{"compound": "NaZn4As3", "space_group": "R-3m", "system": "electrons", "method": "HSE06 with spin–orbit coupling", "peak thermoelectric power factor per relaxation time at 300 K [×10¹⁰ W/(m K² s)]": 23, "peak thermoelectric power factor per relaxation time at 600 K [×10¹⁰ W/(m K² s)]": 57, "peak thermoelectric power factor per relaxation time at 900 K [×10¹⁰ W/(m K² s)]": 88}
{"compound": "Sr5Sb3F", "space_group": "I4/mcm", "system": "electron carriers", "method": "r2SCAN with spin–orbit coupling", "remark": "The undoped crystal's own electrons and holes change the coefficient by 10 μV/K or more up to 10¹⁸ per cm³ at 900 K, and the second set's often at heavier doping and lower temperature too. Those values hang on the gap, and on giving electrons and holes the same relaxation time. r2SCAN usually makes a gap too narrow. HSE06 gives these bands a gap of 0.99 eV", "peak thermoelectric power factor per relaxation time at 300 K [×10¹⁰ W/(m K² s)]": 9.3, "peak thermoelectric power factor per relaxation time at 600 K [×10¹⁰ W/(m K² s)]": 26, "peak thermoelectric power factor per relaxation time at 900 K [×10¹⁰ W/(m K² s)]": 38}
{"compound": "Pt3In7", "space_group": "Im-3m", "system": "electron carriers", "method": "r2SCAN with spin–orbit coupling", "remark": "The undoped crystal's own electrons and holes change the coefficient by 10 μV/K or more up to 10²¹ per cm³ at 300 K, up to 10²¹ at 600 K and up to 10²¹ at 900 K, and the second set's often at heavier doping and lower temperature too. Those values, of which some even have their sign reversed, hang on the overlap, and on giving electrons and holes the same relaxation time. HSE06 gives these bands no gap", "peak thermoelectric power factor per relaxation time at 300 K [×10¹⁰ W/(m K² s)]": 0.065, "peak thermoelectric power factor per relaxation time at 600 K [×10¹⁰ W/(m K² s)]": 0.13, "peak thermoelectric power factor per relaxation time at 900 K [×10¹⁰ W/(m K² s)]": 0.15}
{"compound": "Al6C3N2", "space_group": "R-3m", "system": "electron carriers", "method": "HSE06 with spin–orbit coupling", "peak thermoelectric power factor per relaxation time at 300 K [×10¹⁰ W/(m K² s)]": 15, "peak thermoelectric power factor per relaxation time at 600 K [×10¹⁰ W/(m K² s)]": 28, "peak thermoelectric power factor per relaxation time at 900 K [×10¹⁰ W/(m K² s)]": 40}
{"compound": "β-PbO", "space_group": "Pbcm", "system": "holes", "method": "r2SCAN with spin–orbit coupling", "peak thermoelectric power factor per relaxation time at 300 K [×10¹⁰ W/(m K² s)]": 21, "peak thermoelectric power factor per relaxation time at 600 K [×10¹⁰ W/(m K² s)]": 41, "peak thermoelectric power factor per relaxation time at 900 K [×10¹⁰ W/(m K² s)]": 54}
{"compound": "ScBr3", "space_group": "R-3", "system": "hole carriers", "method": "r2SCAN with spin–orbit coupling", "peak thermoelectric power factor per relaxation time at 300 K [×10¹⁰ W/(m K² s)]": 8.6, "peak thermoelectric power factor per relaxation time at 600 K [×10¹⁰ W/(m K² s)]": 19, "peak thermoelectric power factor per relaxation time at 900 K [×10¹⁰ W/(m K² s)]": 24}
{"compound": "Ag2ZnIn2S5", "space_group": "Cm", "system": "electron carriers", "method": "HSE06 with spin–orbit coupling", "peak thermoelectric power factor per relaxation time at 300 K [×10¹⁰ W/(m K² s)]": 1.6, "peak thermoelectric power factor per relaxation time at 600 K [×10¹⁰ W/(m K² s)]": 4.5, "peak thermoelectric power factor per relaxation time at 900 K [×10¹⁰ W/(m K² s)]": 8.0}
{"compound": "AgIn3P2Te2", "space_group": "P-4m2", "system": "hole carriers", "method": "r2SCAN with spin–orbit coupling", "remark": "The undoped crystal's own electrons and holes change the coefficient by 10 μV/K or more up to 10¹⁹ per cm³ at 600 K and up to 10²⁰ at 900 K, and the second set's often at heavier doping and lower temperature too. Those values, of which some even have their sign reversed, hang on the gap, and on giving electrons and holes the same relaxation time. r2SCAN usually makes a gap too narrow. HSE06 gives these bands a gap of 0.60 eV", "peak thermoelectric power factor per relaxation time at 300 K [×10¹⁰ W/(m K² s)]": 28, "peak thermoelectric power factor per relaxation time at 600 K [×10¹⁰ W/(m K² s)]": 49, "peak thermoelectric power factor per relaxation time at 900 K [×10¹⁰ W/(m K² s)]": 62}
{"compound": "B2 HfOs", "system": "hole carriers", "method": "r2SCAN with spin–orbit coupling", "remark": "The undoped crystal's own electrons and holes change the coefficient by 10 μV/K or more up to 10²¹ per cm³ at 300 K, up to 10²¹ at 600 K and up to 10²¹ at 900 K, and the second set's often at heavier doping and lower temperature too. Those values hang on the overlap, and on giving electrons and holes the same relaxation time. HSE06 gives these bands no gap", "peak thermoelectric power factor per relaxation time at 300 K [×10¹⁰ W/(m K² s)]": 1.1, "peak thermoelectric power factor per relaxation time at 600 K [×10¹⁰ W/(m K² s)]": 3.7, "peak thermoelectric power factor per relaxation time at 900 K [×10¹⁰ W/(m K² s)]": 8.2}
{"compound": "α-Mg3Bi2", "system": "electron carriers", "method": "r2SCAN with spin–orbit coupling", "remark": "The undoped crystal's own electrons and holes change the coefficient by 10 μV/K or more up to 10²⁰ per cm³ at 300 K, up to 10²⁰ at 600 K and up to 10²⁰ at 900 K, and the second set's often at heavier doping and lower temperature too. Those values hang on the overlap, and on giving electrons and holes the same relaxation time. r2SCAN can close a real gap. HSE06 gives these bands no gap", "max. power factor/τ (Seebeck magnitude ≥ 100 μV/K, T = 900 K) [×10¹⁰ W/(m K² s)]": 67}
{"compound": "Cs3CdH5", "space_group": "I4/mcm", "system": "electron carriers", "method": "r2SCAN with spin–orbit coupling", "peak thermoelectric power factor per relaxation time at 300 K [×10¹⁰ W/(m K² s)]": 11, "peak thermoelectric power factor per relaxation time at 600 K [×10¹⁰ W/(m K² s)]": 31, "peak thermoelectric power factor per relaxation time at 900 K [×10¹⁰ W/(m K² s)]": 55}
{"compound": "AsOF3", "space_group": "P1", "system": "electrons", "method": "r2SCAN with spin–orbit coupling", "peak thermoelectric power factor per relaxation time at 300 K [×10¹⁰ W/(m K² s)]": 3.8, "peak thermoelectric power factor per relaxation time at 600 K [×10¹⁰ W/(m K² s)]": 11, "peak thermoelectric power factor per relaxation time at 900 K [×10¹⁰ W/(m K² s)]": 19}
{"compound": "LuBiO3", "space_group": "Pnma", "system": "electrons", "method": "r2SCAN with spin–orbit coupling", "peak thermoelectric power factor per relaxation time at 300 K [×10¹⁰ W/(m K² s)]": 16, "peak thermoelectric power factor per relaxation time at 600 K [×10¹⁰ W/(m K² s)]": 30, "peak thermoelectric power factor per relaxation time at 900 K [×10¹⁰ W/(m K² s)]": 36}
{"compound": "Ca3(BH4)3(BO3)", "space_group": "Cmc21", "system": "hole carriers", "method": "HSE06 with spin–orbit coupling", "peak thermoelectric power factor per relaxation time at 300 K [×10¹⁰ W/(m K² s)]": 7.5, "peak thermoelectric power factor per relaxation time at 600 K [×10¹⁰ W/(m K² s)]": 11, "peak thermoelectric power factor per relaxation time at 900 K [×10¹⁰ W/(m K² s)]": 11}
{"compound": "Y(SeO3)F", "space_group": "P21/m", "system": "hole carriers", "method": "HSE06 with spin–orbit coupling", "peak thermoelectric power factor per relaxation time at 300 K [×10¹⁰ W/(m K² s)]": 14, "peak thermoelectric power factor per relaxation time at 600 K [×10¹⁰ W/(m K² s)]": 31, "peak thermoelectric power factor per relaxation time at 900 K [×10¹⁰ W/(m K² s)]": 41}
{"compound": "monoclinic BaBiO3", "space_group": "C2/m", "system": "electron carriers", "method": "HSE06 with spin–orbit coupling", "max. power factor/τ (Seebeck magnitude ≥ 100 μV/K, T = 300 K) [×10¹⁰ W/(m K² s)]": 4.3, "max. power factor/τ (Seebeck magnitude ≥ 100 μV/K, T = 600 K) [×10¹⁰ W/(m K² s)]": 20}